Simulation summary

Compound  Symmetry  Case  Theory  Result
HgPF$_6$Br  P1, no. 1  -  HSE12+SOC  theoretical energy band gap 3.6 eV
SnLaO  P4/nmm, no. 129  C$_{O}$ center, 1 out of 8  HSE12s  D(E) averaged from about 0.4 eV below to about 0.4 eV above E$_F$ 0.319 states/eV per atom
Al$_3$Ru$_2$  I4/mmm, no. 139  Na$_{Ru}$ center, 1 out of 10  r2SCAN+SOC  D(E) averaged from about 0.4 eV below to about 0.4 eV above E$_F$ 0.296 states/eV per atom
NbLi$_3$O$_4$(110) surface  Pmn2$_1$, no. 31  thickness t = 8.5 Å  HSE06  mean nearest-neighbor separation 1.863 Å; slab thickness d between the centres of the outermost atoms 7.538 Å; shortest nearest-neighbor distance 1.820 Å
Sc2Se  P-3m1  neutral Se vacancy, 27-atom cell, Se-rich  PBEsol  formation enthalpy 4.0 eV
Sn$_3$ZrS$_5$Te$_3$  P3m1, no. 156  I$_{S}$ center (site 1 of 5), 1 out of 15  r2SCAN+SOC  D(E) averaged from about 0.4 eV below to about 0.4 eV above E$_F$ 0.237 states/eV per atom
Y$_2$Sc$_2$CSn$_2$(100) surface  I4/mmm, no. 139  thickness t = 11.2 Å  PBEsol  WF 3.5 eV
gamma-Nb$_5$Si$_3$  -  Pb$_{Si}$ center, 1 out of 12  PBEsol  substitution energy E$_{sub}$ 3.0 eV